Crystal & Case & Method & Remark & net GPC (Rh, 400 °C) [atoms/nm²] \\
\hline
thermal ALD of Rh on Rh(211) from Rh(MeCp)(chd), then HCOOH & doses: 10 Pa for 2 s then 100 Pa for 10 s, with 5 s purges, chd: 1,3-cyclohexadiene & a mean-field microkinetic model on optB88-vdW//rev-vdW-DF2 (worse than guessing on published processes) & this model missed its lab check; every site acts as a step edge in the model; the precursor already loosens a ligand as it lands; the model has no sink for the precursor's carbon, so any that stays limits growth; unlimited, CVD-like growth from an endless supply of gas, with solid C favoured & 120 \\